* Ag2 Ba2 S2 Se1 (C2/m), under biaxial strain of +3% in the (001) plane: DFT (PBEsol) computed band gap 1.0 eV
* Ba2 I2 Mg1 S2 (I4/mmm): DFT (PBEsol) formation energy -1.9 eV/atom